Computed values

[TASK] N_O near the Al2O3/Al0.25Ga0.75N(0001) interface, Al2O3/Al0.25Ga0.75N interface #2 (N-polar, (000-1)), 1.7 Å on the amorphous Al2O3 side, bonded to 3 Al (remark: one site in one model; one charge is only metastable; the glass itself may hold the carrier; includes a wider rearrangement of the stack; not converged with the cell's size; the same calculation in HSE06 missed its lab check): +3/+2 CTL relative to the Al0.25Ga0.75N VBM = -0.55 eV, +2/0 CTL relative to the Al0.25Ga0.75N VBM = -0.01 eV
[PBEsol on HSE06 geometries] monoclinic Ga2O3, Ca substitutional on Ga paired with an In substitutional on Ga (CaGa–InGa), charge 0, spin 1/2, on the Ga site with 6 O at a mean 2.00 Å and the Ga site with 6 O at a mean 2.00 Å, about C1 symmetry, nucleus: In with 6 O at 2.08 to 2.21 Å, part of the defect, 5.03 Å from the atom with the most spin (remark: the isotropic part lacks core polarization): indium-115 isotropic HFC constant = -6.00 MHz, anisotropic ¹¹⁵In hyperfine interaction constant b (A∥ = a + 2b) = 0.28 MHz
[r²SCAN] an extra B atom in amorphous WSi2, mean over cells (remark: not checked against measurements; a site's energy may be too low, if the glass itself settled; the glass itself settled at a site, which makes this unsure; a most stable site has a host atom moved to another place, and a lower one may have been missed; a learned potential made the glass): ZPVE correction to the diffusion activation energy = -0.02 eV
[r2SCAN+rVV10//rev-vdW-DF2] reaction Rh(acac)(cod)* → Rh(cod)* + acac* on Rh(211), acac: acetylacetonate, cod: 1,5-cyclooctadiene (remark: this method puts whole depositions too far uphill; the slab's lower magnetic state isn't used): ΔE_rxn (species adsorbed separately) = -0.70 eV
[HSE06 on r2SCAN geometries] Ga-Zn-O in the amorphous phase (Ga:Zn at. ratio 1:1), H atom (of a hydroxyl; nearest O at 1.011 and 1.61 Å; its O has Ga at 1.89 Å (which has 4 O), Zn at 2.01 Å (4 O), Zn at 2.25 Å (4 O)) at interstitial H (charge +1; as a hydroxyl; nearest metals Ga at 2.3 Å, Zn at 2.4 Å, Zn at 2.5 Å, Ga at 2.7 Å and Ga at 2.8 Å) (remark: such values missed their lab check, which had only other elements; a learned potential made the glass): C_Q (e²qQ/h) of ²H = 0.168 MHz, ηQ = 0.09
[r2SCAN+rVV10//rev-vdW-DF2] SiH4 on Co/Si-terminated CoSi(100) with preadsorbed acac (2.6 nm⁻²), 1.56 nm² cell, acac: acetylacetonate (remark: the same calculation in rev-vdW-DF2 missed its lab check on clean surfaces; the slab's lower magnetic state isn't used): adsorption energy (negative values indicate binding) = -0.90 eV
[rev-vdW-DF2//r2SCAN+rVV10] PbF2(s) (Fm-3m), etch reaction PbF2(s) + 2 HBr(g) → PbBr2(g) + 2 HF(g) (remark: only r2SCAN+rVV10 has a lab check's verdict): ΔE_overall per atom removed = 1.14 eV
[PBE0-D3(BJ)//ωB97X-D3(BJ)] pre-reaction complex of the gas-phase ligand exchange Al(C2H5)F2 + Zn(C2H5)2 → Al(C2H5)2F + Zn(C2H5)F, total electron spin 0 (remark: not checked against measurements): enthalpy change from the free reactants at 298 K = -70.4 kJ/mol
[r2SCAN on HSE06 geometries] ordered Hf0.5Zr0.5O2 (Pc), C substitutional on O paired with a Sr substitutional on Hf (CO–SrHf), polar orthorhombic phase, Hf and Zr in alternate (001) planes, charge -1, spin 1/2, on the O site with 2 Hf and 1 Zr at a mean 2.11 Å, about C1 symmetry, nucleus: O with 2 Hf at 2.16 to 2.46 Å and 2 Zr at 2.18 to 2.19 Å, 2.65 Å from the atom with the most spin: ¹⁷O CQ = 1.17 MHz, net unpaired spin inside the atomic Voronoi polyhedron = 0.030 electrons
[r²SCAN] wurtzite AlN (P63mc), Si on Al's site next to Y on Al's site, charge -1: Bader charge of one N atom 3.3 Å from the defect center = -2.40 e, Bader charge of one Al atom 3.4 Å from the defect center = 2.40 e, Bader charge of one N atom 3.4 Å from the defect center = -2.31 e, Al Bader charge averaged over 2 atoms located 3.5 Å from the center of the defect = 2.40 e, Bader charge of one N atom 3.5 Å from the defect center = -2.31 e, Bader charge of one Al atom 4.0 Å from the defect center = 2.39 e
[r²SCAN] polar orthorhombic (Pca21) Hf0.5Zr0.5O2 with S on 1.56% of the anion sites, stress-free, one quasi-random Hf16Zr16O63S cell, lowest unconstrained path found for polarization reversal in 32 formula units (remark: not checked against measurements): energy barrier to polarisation reversal, ΔEb = 46.0 meV per formula unit
[DD-PBE0 on HSE06 geometries] ferroelectric orthorhombic HfO2, F substitutional on O paired with a Sr substitutional on Hf (FO–SrHf), charge 0, spin 1/2, on the O site with 3 Hf at a mean 2.10 Å, about C1 symmetry, nucleus: O with 3 Hf at 2.03 to 2.14 Å, 4.54 Å from the atom with the most spin (remark: this charge is never the stable one; the electron may be partly the host's own): ¹⁷O hyperfine coupling (Axx + Ayy + Azz)/3 = -2.31 MHz, A_dip(¹⁷O) (A∥ = A_iso + 2A_dip) = -2.76 MHz, ¹⁷O CQ = 1.52 MHz, net unpaired spin inside the atomic Voronoi polyhedron = 0.015 electrons
[HSE] SiO2 on the polar faces of 4H-SiC, C atom (bonded to 4 Si at 1.87 to 1.97 Å; 3.1 Å from the defect's centre; 1.3 Å into the 4H-SiC from the interface at the Si face (0001) of 4H-SiC) at a C vacancy (charge +2; 3.8 Å into the 4H-SiC from the interface at the Si face (0001) of 4H-SiC) in a stack (remark: one small model of the interface): IAO-derived net atomic charge q(C) in the ground state = -1.04 e
[rev-vdW-DF2] Ni(CH2CHCH2)Cp adsorbed on Al/Ni-terminated NiAl(110) precovered with 12.8 Al per nm², cell cross-section 0.94 nm^2: adsorption-induced work function change = -0.33 eV
[RPBE on rescaled rev-vdW-DF2 geometries] Sn in place of one Si atom 2.6 Å below the Si/Ti-terminated Ti5Si3(0001) surface (remark: the same calculation in rev-vdW-DF2 missed its lab check on pure metals): substitutional defect formation energy with chemical potentials from solid α-Sn and solid Si = 1.56 eV, ΔE_seg (this site minus the equivalent site at 5.1 Å depth) = -0.03 eV
[r2SCAN+rVV10] one Zr atom on free-standing monolayer 1T-HfSe2 with one Se vacancy in the upper face, where it lands from above: Zr Bader charge = 0.74 e, Hirshfeld magnetic moment of Zr = 1.06 μB, net spin magnetization = 2 μB, nearest-neighbour Zr–Se distance = 2.66 Å, nearest-neighbour Zr–Hf distance = 2.95 Å